Calculated properties

Formula, Space group, System, Theory, Remark, Result
sinoite (Si₂N₂O), -, "F(O)–B(Si), lowest-energy structure taken separately for each charge", HSE06, not checked against measurements, change in formation energy at a hydrostatic volume change of -1.5% (charge 0) -36 meV; change in formation energy at a hydrostatic volume change of +1.5% (charge 0) 36 meV; change in formation energy at -2% biaxial strain in the (001) plane (charge 0) 44 meV; change in formation energy at +2% biaxial strain in the (001) plane (charge 0) -94 meV; change in formation energy at -1% strain under uniaxial stress along [100] (charge 0) 59 meV; change in formation energy at +1% strain under uniaxial stress along [100] (charge 0) -70 meV
reaction NiCp(NO)* → Ni(cyclo[CCHCHCHCH])(NO)* + H* on Ni-terminated δ-Ni2Si(100) (axes b < a < c) precovered with 13.4 Si per nm², -, slab area 1.05 × 10⁻¹⁴ cm² per cell, harmonic transition-state theory on RPBE//rev-vdW-DF2, "an adsorbed state may be short-lived; the surface itself rearranges; may be too fast, as any rise to the separated fragments isn't counted", log10 of the forward rate constant in s⁻¹ (200 °C) -5.8; log10 of the forward rate constant in s⁻¹ (300 °C) -2.6; log10 of the forward rate constant in s⁻¹ (400 °C) -0.4
reaction Mo(CH2CHCH2)Cp(CO)2* → Mo(CH2CHCH2)(CO)2* + (Cp)* on Mo(110) precovered with 11.4 O per nm², -, slab area 1.75 × 10⁻¹⁴ cm² per cell, harmonic transition-state theory on r2SCAN+rVV10//rev-vdW-DF2, "the same calculation in rev-vdW-DF2 missed its lab check on clean surfaces' barriers; the layer rearranges into a higher form than its reference, and a lower one may exist; the layer has a lower arrangement that the search missed; a lower path may have been missed; only an estimate, as no saddle converged; may be too fast, as any rise to the separated fragments isn't counted; DFT didn't follow the whole path", log10 of the forward rate constant in s⁻¹ (200 °C) -19.6; log10 of the forward rate constant in s⁻¹ (300 °C) -13.4; log10 of the forward rate constant in s⁻¹ (400 °C) -9.0
Si(001) with an overlayer of Al₂O₃, -, Al atom (bonded to 4 O at 1.73 to 1.86 Å; 4.3 Å from the defect's centre; 3.2 Å into the amorphous Al2O3 from the interface) at a Si dangling bond (backed by two Si and one O) (charge -1; 0.6 Å into the Si from the interface) in a stack, HSE06 ΔSCF, atoms' shifts narrowly missed their lab check; one small model of the interface; the frozen core made Al's shifts 12% off in test molecules, core-level Al 2p binding-energy shift (relative to the same atom without the defect) -0.13 eV
"Ba/Ta co-substituted Pca2₁ ZrO₂ (Ba on 6.25% of cation sites, Ta on 12.5% of cation sites)", -, "relaxed lattice parameters and positions (zero stress), one Zr₂₆Ta₄Ba₂O₆₄ SQS, no configurational averaging", r2SCAN+rVV10, -, mean Born effective charge of Ta 6.28 e; mean Born effective charge of Zr 5.40 e; mean Born effective charge of Ba 2.87 e; mean Born effective charge of O -2.68 e
amorphous InGaZnO_x (In/Ga/Zn molar ratio 2/3/1), -, "O atom (bonded to 1 In, 2 Ga and 1 Zn; to 1 In, 1 Ga and 1 Zn without the defect; 3.30 Å from the defect) at interstitial H (charge +1; as a hydroxyl; nearest metals Ga at 2.6 Å, Ga at 2.6 Å, In at 2.7 Å, Zn at 2.8 Å and Ga at 2.8 Å)", r2SCAN, "not checked against measurements; a learned potential made the glass; includes a lasting rearrangement of the glass; without the cell's charged background, about 0.2 eV higher per unit of positive charge; with the core hole its sign may differ", initial-state O 1s binding-energy shift (relative to its element's mean in the defect-free film) 0.62 eV; initial-state O 1s binding-energy shift (relative to the same atom without the defect) 0.43 eV
hafnon (HfSiO₄), -, "Si(Hf)–Al(Si), charge -2, spin 1/2, about C1 symmetry, nucleus: Al with 4 O at 1.72 to 1.75 Å, part of the defect, 3.34 Å from the atom with the most spin", HSE06, the isotropic part lacks core polarization, isotropic ²⁷Al hyperfine coupling a 1.57 MHz; axial ²⁷Al hyperfine coupling b (A∥ = a + 2b) 0.66 MHz
Ti3SiC2, P63/mmc, "interstitial H, most stable site, H taken from H2 gas", r2SCAN+rVV10 on rescaled r2SCAN geometries, not checked against measurements, solution energy (without zero-point energy) 0.36 eV; solution energy (with zero-point energy from r2SCAN) 0.35 eV
gaseous AsMe2(NiPr2), -, name: (diisopropylamino)dimethylarsine, ωB97M-V//ωB97X-D3(BJ), the ion is at best metastable, change in the cation's energy on relaxing from the neutral's geometry -0.40 eV
BN, F-43m, "Be on B's site next to a vacancy of N, charge +1, spin 1/2, about C3v symmetry, nucleus: N with 4 B at 1.49 to 1.61 Å, 1.49 Å from the atom with the most spin, mean of 3 alike", r2SCAN on HSE06 geometries, -, quadrupole coupling eQVzz/h of ¹⁴N -0.49 MHz; net spin on the atom (in its Voronoi cell) 0.017 electrons
cubic NiSi₂, #225, "Al diffusing by the vacancy mechanism, substitutional on the Si site, paired with V_Si", PBEsol on r2SCAN geometries, not checked against measurements, solute-vacancy binding energy (positive if they attract) -0.07 eV
O-site N near the a-HfO₂/a-InGa₃Zn₂O₈ interface, -, "distance to interface 1 = 1.5 Å, in a-InGa₃Zn₂O₈, nearest neighbors 2 × Ga, 1 × Hf", r2SCAN, one site in one model; shallow levels aren't counted; includes a wider rearrangement of the stack; a more oxidized form may be more stable; its depth differs with its charge, stable charge with the Fermi level at the VBM of amorphous InGa3Zn2O8 5 e; stable charge with the Fermi level at the CBM of amorphous InGa3Zn2O8 1 e
clean diamond(100) in the symmetric-dimer (2×1) structure, -, "C atom (bonded to H and 2 C, and to C of the surface; one of 3 alike) of intact adsorbed pyridine, adsorption density 0.99 nm⁻²", PBEsol ΔSCF on r2SCAN+rVV10 geometries, -, "core-level C 1s binding energy (from the vacuum level of the adsorbate-free surface, calibrated to one measured line) 290.61 eV; core-level C 1s binding-energy shift (relative to the substrate's own line) -0.45 eV"
α-phase In₂Se₃ monolayer, -, "in a form with sixfold metals and the middle anion off-centre, on the polar form's lattice", LDA, not checked against measurements, energy relative to the polar form -17.99 meV per 5-atom cell
ScAl7N8, Cm, "Se on N's site, an ordered alloy, on the 2a site with 4 Al neighbours at a mean 1.94 Å", HSE06, a lower state may be missing; a further charge may be stable; this method missed its lab check, highest stable charge 1 e; lowest stable charge 0.00 e
tetragonal (P42/nmc) HfO2 with La on 6.25% of the cation sites and Ta on 6.25% of the cation sites, -, "clamped to the polar phase's (001) plane at 0% biaxial strain, in its own lowest orientation, one quasi-random Hf28La2Ta2O64 cell", HSE06 on r2SCAN+rVV10 geometries, "not checked against measurements; the tetragonal cell is distorted, and is tetragonal only on average", highest filled level relative to the polar Pca21 film's (aligned at the anions) -0.01 eV; lowest empty level relative to the polar Pca21 film's (aligned at the anions) 0.26 eV
[Fe(CN)₂(H₂O)₄]+ in aqueous media, -, "octahedral, doublet, ligand bound by 2 C; ligand, in any protonation state: cyanide", ωB97M-V/SMD//B3LYP-D4 with no outer waters, -, HOMO energy -11.189 eV; LUMO energy (may be a diffuse state) -1.128 eV; continuum solvation energy -441.6 kJ/mol; dipole moment (about the center of mass) 17.43 D
amorphous InGaZnO_x (In/Ga/Zn molar ratio 1/4/1), -, "O atom (bonded to 3 Ga at 1.83 to 1.90 Å), pristine, quenched model 5", LAK on r2SCAN geometries, such values missed their lab check; a learned potential made the glass, quadrupole coupling C_Q of ¹⁷O 5.22 MHz
adsorbed CHCHCHCCH on Co/Si-terminated CoSi₂(110), -, -, rev-vdW-DF2, -, shortest bond from adsorbate C to surface Si 1.86 Å; shortest bond from adsorbate C to surface Co 2.08 Å; C-H bond length within the adsorbate 1.10 Å; longest C-C bond length within the adsorbate 1.44 Å
bilayer of WSiGeN4 (N-Si-N-W-N-Ge-N from the bottom) on WSi2N4 sliding from AbBcBbA BcCaCcB to AbBcBbA CaAbAaC stacking, -, "anion positions in capital letters, lowest plane first, strained to remove the lattice mismatch", r2SCAN+rVV10, not checked against measurements, interlayer binding energy (in AbBcBbA BcCaCcB stacking) 27.28 meV/Å²; sliding barrier (out of AbBcBbA BcCaCcB stacking) 13.57 meV per unit cell; sliding barrier per area (out of AbBcBbA BcCaCcB stacking) 1.840 meV/Å²; sliding barrier (out of AbBcBbA CaAbAaC stacking) 13.54 meV per unit cell; peak interlayer shear stress (out of AbBcBbA BcCaCcB stacking) 551 MPa
amorphous indium-zinc oxide (1:2 In:Zn), -, "Zn atom (neighbours O at 1.97, 2.00, 2.16 and 2.17 Å; H at 1.76 Å; nearest metal Zn at 2.66 Å; 1.76 Å from the defect) at an O vacancy holding one H (charge -1; as H on metal; the missing O was bonded to 2 In and 2 Zn; nearest metals Zn at 1.9 Å, In at 1.9 Å, Zn at 2.4 Å, In at 2.6 Å and Zn at 3.0 Å)", HSE06 ΔSCF on r2SCAN geometries, "not checked against measurements; a learned potential made the glass; it may ionize in a larger cell; metals trap two of the electrons, and in HSE06 such forms are almost never as stable as charge +1; without the cell's charged background, about 0.2 eV higher per unit of positive charge", core-level Zn 2p binding-energy shift (relative to its element's mean in the defect-free film) -0.12 eV
clean (111) surface of Au, -, "reaction SiH4 → SiH3* + H* (dissociative adsorption), slab model with a 1.16 nm² lateral cell", RPBE//r2SCAN+rVV10, r2SCAN+rVV10 missed its lab check on barriers, activation barrier (from the adsorbed state) 0.81 eV; transition-state energy (relative to the separated reactants) 1.05 eV; reverse barrier 0.53 eV; overall barrier (largest rise from any state to a later one) 1.05 eV
gas-phase dissociative electron attachment e⁻ + ZrCl3(dmae) → ZrCl2(dmae) + Cl⁻, -, dmae: 2-dimethylaminoethoxo, ωB97M-V//ωB97X-D3(BJ), not checked against measurements, thermochemical threshold energy at 0 K 1.36 eV
non-crystalline Ga₂O₃, -, "Ga atom (bonded to 4 O; 3.34 Å from the defect) at an O vacancy (charge +2; the missing O was bonded to 3 Ga; nearest metals Ga at 1.9 Å, Ga at 2.4 Å, Ga at 2.7 Å, Ga at 3.0 Å and Ga at 3.2 Å)", LAK on r2SCAN geometries, such values missed their lab check; a learned potential made the glass, quadrupole coupling C_Q of ⁷¹Ga 12.6 MHz
amorphous In-Ga-Zn oxide (In:Ga:Zn = 4:1:1), -, "O atom (bonded to 2 In and 2 Ga; 3.54 Å from the defect) at an O vacancy holding one H (charge -1; as H on metal; the missing O was bonded to 4 In; nearest metals In at 1.8 Å, In at 2.1 Å, In at 2.5 Å, In at 2.5 Å and Ga at 3.4 Å)", r2SCAN, "such values missed their lab check; a learned potential made the glass; it may ionize in a larger cell; metals trap two of the electrons, and in HSE06 such forms are almost never as stable as charge +1", quadrupole coupling C_Q of ¹⁷O 4.67 MHz; field-gradient asymmetry η 0.37
triclinic ordered GeSe₀.₇₅S₀.₂₅, #2, "Siᵢ, alloy with ordered site occupancies", r2SCAN+rVV10 with HSE06 band edges, a lower state may be missing, transition level above valence band (+2/0) 0.62 eV; transition level below conduction band (+2/0) 0.84 eV; transition level above valence band (0/-2) 0.68 eV; transition level below conduction band (0/-2) 0.78 eV
the sublimation Ag3(C8H10F3N2)3(s) → Ag3(C8H10F3N2)3(g) (C8H10F3N2 has SMILES CC(C)(C)c1cc(C(F)(F)F)[n-]n1), -, "molecular crystal, space group P21/c, 4 formula units per primitive cell, an ordered model of a disordered crystal", r2SCAN+rVV10//rev-vdW-DF2, the same calculation in rev-vdW-DF2 missed its lab check on differences between like compounds, static sublimation energy (no vibrations) 210.5 kJ/mol; sublimation enthalpy at 298 K (estimated as the static energy minus 2RT) 205.5 kJ/mol
a-Si₃N₄ carrying 4.3 F and 4.3 NH per square nanometre, -, "surface N atom (bonded to N and 2 Si; 3.3 Å below the adsorbate-free surface's top heavy atom) beside adsorbed atomic O, adsorption density 0.86 nm⁻²", r2SCAN ΔSCF on r2SCAN+rVV10 geometries, "its lab check passed, but had no case like this; one small patch, and a learned potential made the glass; the surface is metastable, as it has a lower form; a bond of the surface opens", "core-level N 1s binding energy (from the vacuum level of the adsorbate-free surface, calibrated to one measured line) 404.08 eV; core-level N 1s binding-energy shift (relative to the substrate's own line) 1.26 eV; initial-state part of the N 1s shift (relative to the substrate's own line) 1.17 eV; final-state (screening) part of the N 1s shift (relative to the substrate's own line) 0.09 eV"
chlorine-passivated Si(111) surface with one Cl per outermost Si atom, -, "O atom (in H2O, which has no bond to the surface; bonded to 2 H) of reacted H2O2 (split into H2O (with no bond to the surface) and O (on Si)), adsorption density 0.87 nm⁻²", PBEsol ΔSCF on r2SCAN+rVV10 geometries, other products may be lower, "core-level O 1s binding energy (from the vacuum level of the adsorbate-free surface, calibrated to one measured line) 537.89 eV"
tetragonal IrO₂, #136, "Au diffusing by the vacancy mechanism, substitutional on the Ir site, paired with V_Ir", PBEsol on r2SCAN geometries, the same calculation in r2SCAN missed its lab check; a structure wasn't relaxed in its final electronic state, activation energy of diffusion at a fixed vacancy concentration 4.29 eV
tetragonal Al₃Nb, #139, "Ni diffusing by the vacancy mechanism, substitutional on the Al site, paired with V_Al", r2SCAN, not checked against measurements; activation energies built on it missed their lab check, migration barrier (within the (001) plane) 1.76 eV; upper bound on the migration barrier (in all three dimensions) 1.85 eV; top of the highest hop in which the guest moves (above the lowest guest-vacancy pair) 1.76 eV
(111) face of bare silver, -, "ordered monolayer of the carboxylic acid C13H10O2 (R-COOH → RCOO* + ½ H2, R = biphenyl-4-yl), coverage 3.97 molecules nm⁻², 2 per surface cell", rev-vdW-DF2, this kind of calculation missed its lab check; such changes were mostly too negative, change in work function on coating -0.72 eV